DFT results

r²SCAN + dilute-defect thermodynamics run on Al3Os2 (I4/mmm), Al monovacancy, site of multiplicity 4 and symmetry 4mm (remark: this method missed its lab check on diffusion in compounds; uses lower magnetic states in which it wasn't relaxed) finished: E_f^eff (300 °C, stoichiometric) = 2.53 eV, Arrhenius formation energy at 300 °C in Al-rich material (0.2 at.% excess Al) = 3.07 eV, Arrhenius formation energy at 300 °C in Os-rich material (0.2 at.% excess Os) = 2.00 eV